- amorphous In-Ga-Zn oxide (In:Ga:Zn = 1:1:2), Zn atom (neighbours O at 2.02, 2.07, 2.09, 2.09 and 2.31 Å; nearest metal Zn at 2.79 Å), defect-free, quenched sample 8: r²SCAN (remark: not checked against measurements; a learned potential made the glass) initial-state Zn 1s binding energy relative to the average for zinc in the defect-free film 0.14 eV
- amorphous oxide of Ga and Zn in the atomic ratio 1:5, Zn atom (bonded to 4 O; 3.71 Å from the defect) at an O vacancy (charge 0; the missing O was bonded to 1 Ga and 3 Zn; nearest metals Zn at 1.5 Å, Zn at 1.6 Å, Zn at 1.6 Å, Ga at 2.6 Å and Zn at 3.2 Å): r²SCAN (remark: not checked against measurements; a learned potential made the glass; with the core hole its sign may differ) initial-state Zn 1s binding energy relative to the average for zinc in the defect-free film -0.09 eV, initial-state zinc 1s core-electron binding energy minus that of the same atom without the defect -0.07 eV
- In-Ga-Zn oxide (amorphous, 1:2:1 metal atomic ratio), Zn atom (bonded to 5 O; 3.78 Å from the defect) at an O vacancy holding one H (charge +1; as H on metal; the missing O was bonded to 1 In and 2 Ga; nearest metals Ga at 1.9 Å, In at 2.1 Å, Ga at 2.4 Å, Zn at 2.8 Å and In at 3.6 Å): r²SCAN (remark: not checked against measurements; a learned potential made the glass; without the cell's charged background, about 0.2 eV higher per unit of positive charge; with the core hole its sign may differ) initial-state Zn 1s binding energy relative to the average for zinc in the defect-free film -0.33 eV, initial-state zinc 1s core-electron binding energy minus that of the same atom without the defect 0.09 eV
- In-Ga-Zn oxide (amorphous, 1:3:6 metal atomic ratio), Zn atom (bonded to 4 O; 3.48 Å from the defect) at interstitial H (charge +1; as a hydroxyl; nearest metals Zn at 2.3 Å, Zn at 2.4 Å, Zn at 2.5 Å, Ga at 2.8 Å and Zn at 2.8 Å): r²SCAN (remark: not checked against measurements; a learned potential made the glass; without the cell's charged background, about 0.2 eV higher per unit of positive charge; with the core hole its sign may differ) initial-state Zn 1s binding energy relative to the average for zinc in the defect-free film 0.17 eV, initial-state zinc 1s core-electron binding energy minus that of the same atom without the defect 0.09 eV
- amorphous oxide of In and Zn in the atomic ratio 1:3, Zn atom (bonded to 4 O; 3.07 Å from the defect) at an O vacancy (charge 0; the missing O was bonded to 1 In and 3 Zn; nearest metals Zn at 1.6 Å, Zn at 1.8 Å, Zn at 1.8 Å, In at 2.6 Å and Zn at 3.1 Å): r²SCAN (remark: not checked against measurements; a learned potential made the glass; with the core hole its sign may differ) initial-state Zn 1s binding energy relative to the average for zinc in the defect-free film 0.01 eV, initial-state zinc 1s core-electron binding energy minus that of the same atom without the defect 0.08 eV
- amorphous Ga-Zn oxide (Ga:Zn = 1:1), Zn atom (bonded to 4 O; 3.58 Å from the defect) at interstitial H (charge -1; as H on metal; nearest metals Zn at 1.6 Å, Zn at 1.8 Å, Ga at 2.8 Å, Zn at 2.9 Å and Zn at 2.9 Å): r²SCAN (remark: not checked against measurements; a learned potential made the glass; usually not the lowest form at this charge; without the cell's charged background, about 0.2 eV higher per unit of positive charge; with the core hole its sign may differ) initial-state Zn 1s binding energy relative to the average for zinc in the defect-free film 0.08 eV, initial-state zinc 1s core-electron binding energy minus that of the same atom without the defect -0.03 eV
- In-Ga-Zn oxide (amorphous, 5:1:6 metal atomic ratio), Zn atom (neighbours O at 1.94, 2.00 and 2.01 Å; H at 1.73 Å; nearest metal Zn at 2.99 Å; 1.73 Å from the defect) at an O vacancy holding two H (charge 0; as two H on metals; the missing O was bonded to 4 Zn; nearest metals Zn at 1.9 Å, Zn at 1.9 Å, Zn at 1.9 Å, Zn at 2.2 Å and Ga at 3.5 Å): r²SCAN (remark: not checked against measurements; a learned potential made the glass; with the core hole its sign may differ) initial-state Zn 1s binding energy relative to the average for zinc in the defect-free film 0.59 eV, initial-state zinc 1s core-electron binding energy minus that of the same atom without the defect 0.76 eV
- amorphous In-Ga-Zn oxide (In:Ga:Zn = 2:1:2), Zn atom (bonded to 3 O and 1 H; to 4 O without the defect; 1.74 Å from the defect) at an O vacancy with one H 3.2 Å away (charge -1; as H on metal; the missing O was bonded to 1 In, 1 Ga and 2 Zn; the metals nearest to the vacant site are Ga at 1.5 Å, In at 1.9 Å, Zn at 2.2 Å, In at 3.0 Å and In at 3.6 Å): r²SCAN (remark: not checked against measurements; a learned potential made the glass; metals trap two of the electrons, and in HSE06 such forms are almost never as stable as charge +1; without the cell's charged background, about 0.2 eV higher per unit of positive charge; with the core hole its sign may differ) initial-state Zn 1s binding energy relative to the average for zinc in the defect-free film 0.68 eV, initial-state zinc 1s core-electron binding energy minus that of the same atom without the defect 0.65 eV
- amorphous In-Zn oxide (In:Zn = 1:1), Zn atom (bonded to 4 O; 3.78 Å from the defect) at an O vacancy (charge 0; the missing O was bonded to 1 In and 3 Zn; nearest metals In at 1.9 Å, Zn at 2.0 Å, Zn at 2.3 Å, Zn at 2.4 Å and In at 2.9 Å): r²SCAN (remark: not checked against measurements; a learned potential made the glass; it may ionize in a larger cell; with the core hole its sign may differ) initial-state Zn 1s binding energy relative to the average for zinc in the defect-free film -0.41 eV, initial-state zinc 1s core-electron binding energy minus that of the same atom without the defect 0.01 eV
- amorphous In-Zn oxide (In:Zn = 5:1), Zn atom (neighbours O at 1.92, 1.96 and 1.99 Å; H at 1.77 Å; nearest metal Zn at 2.80 Å; 1.77 Å from the defect) at an O vacancy holding one H (charge +1; as H on metal; the missing O was bonded to 1 In and 2 Zn; nearest metals Zn at 1.8 Å, Zn at 1.9 Å, In at 2.0 Å, In at 3.2 Å and In at 3.7 Å): r²SCAN (remark: not checked against measurements; a learned potential made the glass; without the cell's charged background, about 0.2 eV higher per unit of positive charge; with the core hole its sign may differ) initial-state Zn 1s binding energy relative to the average for zinc in the defect-free film 0.69 eV, initial-state zinc 1s core-electron binding energy minus that of the same atom without the defect 1.12 eV
- amorphous oxide of Ga and Zn in the atomic ratio 1:2, Zn atom (bonded to 4 O; 3.38 Å from the defect) (the higher in shift of 2 such) at an O vacancy holding one H (charge +1; as H on metal; the missing O was bonded to 1 Ga and 2 Zn; nearest metals Ga at 1.8 Å, Zn at 1.9 Å, Zn at 2.4 Å, Zn at 3.3 Å and Zn at 3.4 Å): r²SCAN (remark: not checked against measurements; a learned potential made the glass; without the cell's charged background, about 0.2 eV higher per unit of positive charge; with the core hole its sign may differ) initial-state Zn 1s binding energy relative to the average for zinc in the defect-free film 0.46 eV, initial-state zinc 1s core-electron binding energy minus that of the same atom without the defect 0.10 eV
- amorphous oxide of Ga and Zn in the atomic ratio 2:1, Zn atom (bonded to 4 O; to 5 O without the defect; 2.46 Å from the defect) at an O vacancy holding two H (charge +2; as one H on metal and a hydroxyl; the missing O was bonded to 2 Ga and 2 Zn; nearest metals Ga at 1.7 Å, Ga at 2.3 Å, Zn at 2.4 Å, Zn at 2.5 Å and Ga at 3.5 Å): r²SCAN (remark: not checked against measurements; a learned potential made the glass; without the cell's charged background, about 0.2 eV higher per unit of positive charge; with the core hole its sign may differ) initial-state Zn 1s binding energy relative to the average for zinc in the defect-free film 0.36 eV, initial-state zinc 1s core-electron binding energy minus that of the same atom without the defect 0.16 eV
- amorphous oxide of In and Zn in the atomic ratio 1:5, Zn atom (bonded to 3 O and 1 H; to 4 O without the defect; 1.69 Å from the defect) at an O vacancy holding two H (charge +2; as one H on metal and a hydroxyl; the missing O was bonded to 4 Zn; nearest metals Zn at 1.9 Å, Zn at 2.0 Å, Zn at 2.2 Å, Zn at 2.4 Å and Zn at 2.7 Å): r²SCAN (remark: not checked against measurements; a learned potential made the glass; without the cell's charged background, about 0.2 eV higher per unit of positive charge; with the core hole its sign may differ) initial-state Zn 1s binding energy relative to the average for zinc in the defect-free film 0.57 eV, initial-state zinc 1s core-electron binding energy minus that of the same atom without the defect 0.73 eV
- In-Ga-Zn oxide (amorphous, 1:1:4 metal atomic ratio), Zn atom (bonded to 4 O; to 5 O without the defect; 2.44 Å from the defect) at an O vacancy with one H 3.6 Å away (charge -1; as H on metal; the missing O was bonded to 2 In and 2 Zn; the metals nearest to the vacant site are In at 1.8 Å, In at 2.1 Å, Zn at 2.3 Å, Zn at 2.4 Å and In at 3.5 Å): r²SCAN (remark: not checked against measurements; a learned potential made the glass; it may ionize in a larger cell; metals trap two of the electrons, and in HSE06 such forms are almost never as stable as charge +1; without the cell's charged background, about 0.2 eV higher per unit of positive charge; with the core hole its sign may differ) initial-state Zn 1s binding energy relative to the average for zinc in the defect-free film -0.11 eV, initial-state zinc 1s core-electron binding energy minus that of the same atom without the defect 0.46 eV
- amorphous InGaZnO4, Zn atom (bonded to 4 O; 3.90 Å from the defect) (the higher in shift of 2 such) at an O vacancy holding one H (charge -1; as H on metal; the missing O was bonded to 2 In, 1 Ga and 1 Zn; nearest metals In at 1.8 Å, Zn at 1.9 Å, Ga at 2.3 Å, In at 2.6 Å and Zn at 3.0 Å): r²SCAN (remark: not checked against measurements; a learned potential made the glass; it may ionize in a larger cell; metals trap two of the electrons, and in HSE06 such forms are almost never as stable as charge +1; without the cell's charged background, about 0.2 eV higher per unit of positive charge; with the core hole its sign may differ) initial-state Zn 1s binding energy relative to the average for zinc in the defect-free film -0.16 eV, initial-state zinc 1s core-electron binding energy minus that of the same atom without the defect -0.28 eV
- amorphous In-Ga-Zn oxide (In:Ga:Zn = 10:1:1), Zn atom (bonded to 4 O; to 5 O without the defect; 2.41 Å from the defect) at an O vacancy with one H 2.1 Å away (charge -1; as H on metal; the missing O was bonded to 3 In and 1 Zn; the metals nearest to the vacant site are In at 1.6 Å, In at 1.8 Å, Zn at 2.4 Å, In at 2.8 Å and In at 3.5 Å): r²SCAN (remark: not checked against measurements; a learned potential made the glass; it may ionize in a larger cell; metals trap two of the electrons, and in HSE06 such forms are almost never as stable as charge +1; without the cell's charged background, about 0.2 eV higher per unit of positive charge; with the core hole its sign may differ) initial-state Zn 1s binding energy relative to the average for zinc in the defect-free film 0.54 eV, initial-state zinc 1s core-electron binding energy minus that of the same atom without the defect 0.58 eV
- amorphous oxide of In and Zn in the atomic ratio 2:1, Zn atom (neighbours O at 1.94, 1.95 and 1.99 Å; H at 1.80 Å; nearest metal Zn at 2.92 Å; 1.8 Å from the defect) at an O vacancy holding one H (charge -1; as H on metal; the missing O was bonded to 2 In and 2 Zn; nearest metals Zn at 1.8 Å, In at 1.8 Å, Zn at 2.3 Å, In at 2.3 Å and Zn at 3.3 Å): r²SCAN (remark: not checked against measurements; a learned potential made the glass; the structure isn't a minimum in HSE06; it may ionize in a larger cell; metals trap two of the electrons, and in HSE06 such forms are almost never as stable as charge +1; without the cell's charged background, about 0.2 eV higher per unit of positive charge; with the core hole its sign may differ) initial-state Zn 1s binding energy relative to the average for zinc in the defect-free film 0.59 eV, initial-state zinc 1s core-electron binding energy minus that of the same atom without the defect 0.67 eV
- amorphous oxide of In and Zn in the atomic ratio 1:2, Zn atom (bonded to 4 O; to 3 O without the defect; 3.96 Å from the defect) at an O vacancy (charge 0; the missing O was bonded to 1 In and 3 Zn; nearest metals Zn at 1.7 Å, In at 2.4 Å, Zn at 2.4 Å, Zn at 2.7 Å and Zn at 3.0 Å): r²SCAN (remark: not checked against measurements; a learned potential made the glass; with the core hole its sign may differ) initial-state Zn 1s binding energy relative to the average for zinc in the defect-free film -0.19 eV, initial-state zinc 1s core-electron binding energy minus that of the same atom without the defect -1.01 eV
- amorphous oxide of Ga and Zn in the atomic ratio 5:1, Zn atom (bonded to 4 O; 2.52 Å from the defect) at interstitial H (charge -1; as a hydroxyl; nearest metals Ga at 2.5 Å, Zn at 2.5 Å, Ga at 2.6 Å, Ga at 2.7 Å and Ga at 2.9 Å): r²SCAN (remark: not checked against measurements; a learned potential made the glass; metals trap two of the electrons; without the cell's charged background, about 0.2 eV higher per unit of positive charge; with the core hole its sign may differ) initial-state Zn 1s binding energy relative to the average for zinc in the defect-free film 0.04 eV, initial-state zinc 1s core-electron binding energy minus that of the same atom without the defect 0.07 eV
- amorphous In-Ga-Zn oxide (In:Ga:Zn = 2:1:3), Zn atom (bonded to 4 O; 3.56 Å from the defect) at an O vacancy holding one H (charge +1; as H on metal; the missing O was bonded to 2 In and 2 Zn; nearest metals Zn at 2.0 Å, In at 2.3 Å, In at 2.3 Å, Zn at 3.0 Å and Zn at 3.1 Å): r²SCAN (remark: not checked against measurements; a learned potential made the glass; without the cell's charged background, about 0.2 eV higher per unit of positive charge; with the core hole its sign may differ) initial-state Zn 1s binding energy relative to the average for zinc in the defect-free film 0.03 eV, initial-state zinc 1s core-electron binding energy minus that of the same atom without the defect 0.04 eV
- In-Ga-Zn oxide (amorphous, 1:3:2 metal atomic ratio), Zn atom (bonded to 4 O; to 5 O without the defect; 3.29 Å from the defect) at an O vacancy holding one H (charge +1; as H on metal; the missing O was bonded to 2 Ga and 1 Zn; nearest metals Ga at 1.8 Å, Zn at 2.0 Å, Ga at 2.8 Å, Zn at 3.3 Å and Ga at 3.5 Å): r²SCAN (remark: not checked against measurements; a learned potential made the glass; includes a lasting rearrangement of the glass; without the cell's charged background, about 0.2 eV higher per unit of positive charge; with the core hole its sign may differ) initial-state Zn 1s binding energy relative to the average for zinc in the defect-free film 0.50 eV, initial-state zinc 1s core-electron binding energy minus that of the same atom without the defect 0.43 eV
- In-Ga-Zn oxide (amorphous, 5:1:3 metal atomic ratio), Zn atom (bonded to 3 O; to 5 O without the defect; 3.36 Å from the defect) at interstitial H (charge -1; as H on metal; nearest metals In at 1.8 Å, In at 1.9 Å, Zn at 2.8 Å, Ga at 2.9 Å and Zn at 3.2 Å): r²SCAN (remark: not checked against measurements; a learned potential made the glass; usually not the lowest form at this charge; without the cell's charged background, about 0.2 eV higher per unit of positive charge; with the core hole its sign may differ) initial-state Zn 1s binding energy relative to the average for zinc in the defect-free film 0.70 eV, initial-state zinc 1s core-electron binding energy minus that of the same atom without the defect 0.74 eV